Simulation summary

monoclinic HfO2, niobium substituting for hafnium complexed with an oxygen vacancy (NbHf–VO), O site surrounded by 3 Hf atoms averaging 2.08 Å away, m_tot(q = +2) = 1 μB, m_tot(q = +1) = 0 μB / HISS (remark: a lower electronic state was found; the host also self-traps holes; such values missed their lab check) / full width at half maximum of the emission band at 0 K for hole capture at charge +1: 0.48 eV